DFT results

When Mo(CH2CHCH2)Cp(CO)2 adsorbed on Mo(321) precovered with 1.8 (Cp) per nm² (periodic surface cell of 1.67 square nanometres) is calculated with r²SCAN+rVV10//rev-vdW-DF2 (remark: the same calculation in rev-vdW-DF2 missed its lab check on clean surfaces; an adsorbate's ring lies on the surface, and has nearly left its metal; it may split as it lands; an adsorbed state may be short-lived), the change in adsorption energy relative to the clean surface (positive = weaker binding) is 0.49 eV.